First-principles data

HSE06 on r2SCAN geometries gives an O atom (bonded to 1 In and 2 Zn; to 2 In and 2 Zn without the defect; 1.67 Å from the defect) at interstitial H (charge -1; as a hydroxyl; nearest metals Ga at 2.5 Å, Zn at 2.5 Å, In at 2.7 Å, Zn at 3.0 Å and In at 3.1 Å) in low-density a-InGaZnO4 model with ρ = 5.24 g·cm⁻³ (remark: such values missed their lab check; a learned potential made the glass; it may ionize in a larger cell; metals trap two of the electrons, and in HSE06 such forms are almost never as stable as charge +1; includes a lasting rearrangement of the glass) a ¹⁷O NMR quadrupolar coupling parameter C_Q of 2.66 MHz.